Computed values

Task: estimate the PBEsol result for Ce_Ca in monoclinic CaAl₂O₄ (P2₁/m, monoclinic) (on 1 of 4 sublattice sites).
Answer: substitution energy E_sub 2.23 eV